Computed values

| Crystal | System | Theory | Remark | Initial-state component of the Si 2p3/2 binding energy shift with respect to the substrate line [eV] |
|---|---|---|---|---|
| Si0.5Ge0.5(100)-(2×1) with the dangling bond of every dimer atom saturated by one Cl | surface Si atom (bonded to Cl, Si and 2 Ge, and to N of the adsorbate; 1.7 Å below the adsorbate-free surface's top heavy atom) beside intact adsorbed Hf(NMe2)4, surface coverage 0.82 nm⁻² | r2SCAN ΔSCF on r2SCAN+rVV10 geometries | its lab check passed, but had no case like this; one random arrangement of the alloy; at best metastable, as a reacted form is lower | 1.04 |